crystal & symmetry & case & functional & computed widest gap in the density of states around E$_F$ [eV] & computed ε(lowest unoccupied) − ε(highest occupied) [eV] \\
\hline
SrP3 & C2/m & Sn substituting for P (site 2 of 4), 1 in 24 & BEEF-vdW & 0.271 & 0.000 \\
HgLi2SnTe4 & I-42m, #121 & Au_Hg center, 1 of 4 replaced & DFT-HSE06 & 1.030 & 0.000 \\